formula; space group; method; result
CaZnP; C2/m; r2SCAN meta-GGA; "per-axis u_rms of P at T = 0 K 5.1 pm; per-axis u_rms of P at T = 300 K 9.0 pm; per-axis u_rms of Ca at T = 0 K 5.2 pm; per-axis u_rms of Ca at T = 300 K 9.7 pm; per-axis u_rms of Zn at T = 0 K 4.7 pm; per-axis u_rms of Zn at T = 300 K 9.8 pm"
PtIn6Ga2O8; Fm-3m; r2SCAN meta-GGA; "per-axis u_rms of Pt at T = 0 K 2.6 pm; per-axis u_rms of Pt at T = 300 K 5.8 pm"